Crystal & Space group & System & Method & Remark & Result & lab value \\
\hline
MgAs$_2$Se$_4$ & C2/m & - & HSE06 hybrid DFT & - & theoretical VBM–CBM gap 1.22 eV & - \\
CaPt$_3$S$_4$ & Pm$\bar{3}$n & - & r2SCAN+rVV10 & - & magnetization M 0.00 μ_B/atom & - \\
As2Te2Se & R-3m & - & HSE06+D3 & - & theoretical lowest direct bandgap 0.70 eV; theoretical E$_g$ (with SOC) 0.38 eV; mass per unit volume 6.52 g/cc; decomposition energy ΔE$_d$ (compound minus competing phases) -7 meV/atom & As2Te2Se (amorphous): optical gap = 0.83 eV (298 K, photon energy where absorption coefficient is about 8 cm-1, optical transmission) \\
CrFeB4 & Pmmn & (111) surface & r2SCAN meta-GGA & - & surface energy 2.93 J m⁻² & - \\
LiZnGa & P6$_3$/mmc & - & r2SCAN meta-GGA & - & bulk modulus K 54 GPa & - \\
Sc$_4$O$_4$Se$_3$ & Amm2 & - & r2SCAN meta-GGA & - & theoretical VBM–CBM gap 0.89 eV & - \\
Cs$_8$Zn$_3$BeTi$_4$O$_{16}$ & Pm & - & r2SCAN meta-GGA & - & bulk modulus K 35 GPa & - \\
NaZn$_9$Ga$_2$ & I4$_1$/amd & - & isotropic Eliashberg theory in r2SCAN & - & isotropic Migdal–Eliashberg critical temperature 0.7 K & - \\
CaFe$_3$Ti$_4$O$_{12}$ & Im$\bar{3}$ & - & r2SCAN+U & without LO-TO splitting & highest Γ-point phonon frequency 748 cm^-1 & - \\
Ni$_2$FeS$_3$ & Pmmn & - & r2SCAN meta-GGA & - & enthalpy of formation -0.44 eV per atom & - \\
CdIn$_2$GeN$_4$ & Pmn2$_1$ & - & r2SCAN meta-GGA & - & magnetization M 0.00 μ_B/atom & - \\
CaB2O4 & Pbcn & temperature: 300 & r2SCAN meta-GGA & - & lattice contribution to the thermal conductivity at 300 K, maximized over direction (Boltzmann equation, r2SCAN functional) 8.24 W/(m·K); r2SCAN-BTE orientationally averaged lattice thermal conductivity at 300 K in the isotopically pure limit 4.48 W/(m·K); relative weight of four-phonon processes in the scattering of heat-conducting phonons at 300 K (r2SCAN Boltzmann transport) 19.5 %; thermal-conductivity-weighted median phonon mean free path at 300 K from r2SCAN BTE calculations 4.9 nm; a-axis lattice thermal conductivity at 300 K (r2SCAN, phonon BTE) 2.48 W/(m·K); component of the lattice thermal conductivity tensor along b at 300 K (DFT-r2SCAN, BTE) 8.24 W/(m·K) & - \\
CdRh2O4 & Fd-3m & - & r2SCAN meta-GGA & - & mass per unit volume 7.46 g/cc; decomposition energy ΔE$_d$ (compound minus competing phases) -52 meV/atom; E$_{coh}$ 4.38 eV per atom & - \\
La$_3$Th$_4$N$_7$ & R3 & - & r2SCAN meta-GGA & - & polarization contrast in reflectance at 633 nm 5 points; red-green coordinate a* minus yellow-blue coordinate b* 42 & - \\
pyrochlore Bi$_2$Rh$_2$O$_7$ & - & gap: HSE06, wavelength: 248, period: 100, width: 30, height: 150 & Meep, on r2SCAN & - & wire-grid polarizer extinction ratio at 248 nm 44.5 dB; wire-grid polarizer transmittance at 248 nm 40 % & - \\
Si$_{15}$C$_{12}$N$_4$ & I$\bar{4}$3m & - & r2SCAN meta-GGA & - & TDDFT reflectance at 58.4 nm 39.3 %; TDDFT reflectance at 30.4 nm 0.84 %; TD-DFT optical penetration depth δ$_p$ at λ = 58.4 nm 8.8 nm; TD-DFT optical penetration depth δ$_p$ at λ = 30.4 nm 42.6 nm & - \\